crystal	symmetry	case	theory	work function [eV]	lab value
Cu	Fm-3m	(110) surface, 3.8 Å film	DFT (PBE)	4.30	work function 4.5 eV (single crystal, (110) face, angle-resolved photoemission)
RuCoSi₂(110) surface	P4/mmm, tetragonal	6.1 Å film	vdW-DF-cx	4.88	-